DFT results

Task: estimate the r2SCAN+rVV10 result for lanthanum-doped Hf0.5Zr0.5O2, antipolar orthorhombic phase (Pbca), 12.5% of cation sites doped, 3.12% of oxygen sites vacant as compensation (polar-phase (001) in-plane lattice, ε∥ = +2%, this phase in its lowest-energy epitaxial orientation, single quasirandom Hf14Zr14La4O62 supercell).
Answer: average AIM (Bader) charge of La 2.16 e, average AIM (Bader) charge of Hf 2.72 e, average AIM (Bader) charge of Zr 2.67 e and average AIM (Bader) charge of O -1.36 e

Q: What does ωB97M-V//ωB97X-D3(BJ) give for the gas-phase reaction Hf(MeCp)2(CH3)2 + cyclo[OSiH2OSiH2] → Hf(OSiH2OSiH2(cyclo[C(CH3)CHCHCHCH]))(MeCp)(CH3)2 (second reactant: a molecular model of a siloxane ring of two Si; surface modeled: silica)?
A: The Eckart transmission coefficient for the highest-energy transition state at 100 °C is 1, the Eckart transmission coefficient for the highest-energy transition state at 200 °C is 1, the Eckart transmission coefficient for the highest-energy transition state at 300 °C is 1 and the Eckart transmission coefficient for the highest-energy transition state at 400 °C is 1.

Q: What does RPBE give for In substituting for Cu at the Σ5 (310)[001] symmetric tilt grain boundary in θ-CuAl2 (one solute atom per 0.91 nm²) (remark: not checked against measurements)?
A: The solute segregation energy to the energetically preferred site from a substitutional site in bulk CuAl2 (negative if bound) is -0.23 eV.

Q: What does ωB97X-D3(BJ) give for the gas-phase silylation Ru(acac)2(CO)2 + SiH2Cl2 → Ru(SiHCl2)(acac)(CO)2 + Hacac (Hacac: acetylacetone (enol), acac: acetylacetonate)?
A: The Ru–O interatomic distance for the bond that reacts in the first reactant is 2.05 Å, the Ru-O Mayer BO (reacting bond, reactant 1) is 0.96, the first reactant's Hirshfeld charge on ruthenium is 0.45 e, the length of the reacting H–Si bond in the second reactant is 1.47 Å and the Mayer bond order in reactant 2 of the H–Si bond involved in the reaction is 0.94.